Simulation summary

We ran r2SCAN meta-GGA on F on O's site next to Fe on Ga's site in beta-Ga2O3 in C2/m (in its lowest form at each charge) (remark: the pair may not be bound; not checked against measurements) and found that its (2+/+) charge transition level above the VBM is 0.18 eV, its d(E_T − E_V)/dp, +2/+1 level is 15 meV/GPa and its pressure coefficient of the (+2/+1) transition level relative to the conduction band, as depth below the CBM is 30 meV/GPa. We ran r²SCAN+rVV10 with HSE06 band edges on a Mo_{Cd} center in cubic CdMg3Te4 in P-43m, #215 (alloy with ordered site occupancies) (remark: spin-orbit coupling matters here, and is left out; less sure for a partly filled d or f shell; the host's gap may be too narrow) and found that its (2+/+) charge transition level above the VBM is 0.68 eV, its (2+/+) charge transition level below the CBM is 2.08 eV, its (+/−) charge transition level above the VBM is 1.74 eV and its (+/−) charge transition level below the CBM is 1.02 eV. When an Ir_{Mg} center in rutile magnesium fluoride in P42/mnm, #136 is calculated with DD-RSH-CAM (remark: spin-orbit coupling matters here, and is left out; less sure for a partly filled d or f shell; the host's gap may be too wide), the (3−/4−) charge transition level above the VBM is 13.56 eV and the (3−/4−) charge transition level below the CBM is 0.65 eV. We ran HSE06 hybrid DFT on a Ge_{Se} center in zincblende zinc selenide (remark: a charge may not be stable; the host's gap may be too narrow) and found that its (4+/2+) charge transition level above the VBM is 0.22 eV and its (4+/2+) charge transition level below the CBM is 2.20 eV. We ran DD-RSH-CAM on an Au_{Ge} center in triclinic Ge4S3Se in P-1, #2 (at the 2i position of the ordered alloy, a site surrounded by 2 S and 1 Se atoms at 2.48 Å on average) (remark: spin-orbit coupling matters here, and is left out; less sure for a partly filled d or f shell; a charge may not be stable; this method missed its lab check) and found that its (+/0) charge transition level above the VBM is 0.05 eV, its (+/0) charge transition level below the CBM is 1.52 eV, its (0/−) charge transition level above the VBM is 0.20 eV and its (0/−) charge transition level below the CBM is 1.37 eV. We ran r²SCAN with HSE06 band edges + a hydrogenic model with r²SCAN's band mass on a Li_{i} center in monoclinic Al7GaN8 in Cm, #8 (alloy with ordered site occupancies) (remark: a lower state may be missing; the host's gap may be too narrow) and found that its (+/0) charge transition level above the VBM is 5.17 eV and its (+/0) charge transition level below the CBM is 0.06 eV. When the Va_{Si}-B_{Si} associate in zincblende GeSi (atomically ordered alloy, net magnetization 1 μB/cell (q = 0), 2 μB/cell (q = -1)) is calculated with r2SCAN meta-GGA (remark: the spin is unsure; this method missed its lab check), the (0/−) charge transition level above the VBM is 0.24 eV and the (0/−) charge transition level below the CBM is 0.53 eV. We ran HSE06 hybrid DFT on Pd on Ga's site in zinc-blende GaP in F-43m (net spin 1 μB at charge -2 and 0 μB at charge -3) and found that its (2−/3−) charge transition level above the VBM is 2.01 eV and its (2−/3−) charge transition level below the CBM is 0.25 eV. When N on O's site next to Na on Zn's site in wurtzite ZnO in P63mc (in its lowest form at each charge) is calculated with r2SCAN meta-GGA (remark: its two charges lie on unlike sites or axes; not checked against measurements), the (2+/−) charge transition level above the VBM is 0.05 eV, the d(E_T − E_V)/dp, +2/-1 level is -41 meV/GPa and the pressure coefficient of the (+2/-1) transition level relative to the conduction band, as depth below the CBM is 51 meV/GPa. We ran DD-RSH-CAM on a Ti_{i} center in zircon (ZrSiO4) (remark: a lower state may be missing; less sure for a partly filled d or f shell; the carriers may be the host's own; a charge may not be stable; this method missed its lab check) and found that its (0/2−) charge transition level above the VBM is 7.12 eV and its (0/2−) charge transition level below the CBM is 0.88 eV. We ran DD-r²SCAN on the H_{i}-Ca_{Al} associate in w-aluminum nitride (spin magnetic moments of 1 and 0 μB in charge states +1 and 0, respectively) and found that its (+/0) charge transition level above the VBM is 1.03 eV and its (+/0) charge transition level below the CBM is 5.62 eV. We ran G0W0 from r²SCAN + r²SCAN relaxation energies on Cd on Si's site in HfSiO4 in I41/amd (remark: may be too deep; the host's gap may be too narrow; the carriers probably lie mostly on the host's atoms; not converged with the cell's size; not checked against measurements) and found that its (2+/+) charge transition level above the VBM is 1.33 eV. We ran G0W0 from r²SCAN + r²SCAN+rVV10 relaxation energies on Au on Mo's site in alpha-MoO3 in Pnma (remark: spin-orbit coupling matters here, and is left out; less sure for a partly filled d or f shell; a charge may not be stable; the carriers may be the host's own; the host's gap is unsure; not converged with the cell's size; not checked against measurements) and found that its (3−/4−) charge transition level above the VBM is 3.11 eV. We ran DD-RSH-CAM on a Si_{i} center in zincblende cadmium telluride in F-43m, #216 (remark: a lower state may be missing; spin-orbit coupling matters here, and is left out; this method missed its lab check) and found that its (2+/0) charge transition level above the VBM is 1.35 eV and its (2+/0) charge transition level below the CBM is 0.61 eV. When the H_{i}-O_{N} associate in beta-silicon nitride (N sublattice position coordinated by 3 Si atoms, mean separation 1.73 Å, total spin magnetization 0 μB (charge state +2), 1 μB (charge state +1)) is calculated with HISS (remark: one charge is never the lowest (negative U); the pair isn't bound at some charges; this method missed its lab check), the (2+/+) charge transition level above the VBM is 4.57 eV and the (2+/+) charge transition level below the CBM is 2.05 eV. We ran HSE06 hybrid DFT on a B_{Te} center in cubic zinc telluride (remark: spin-orbit coupling matters here, and is left out) and found that its (0/−) charge transition level above the VBM is 0.66 eV and its (0/−) charge transition level below the CBM is 1.66 eV.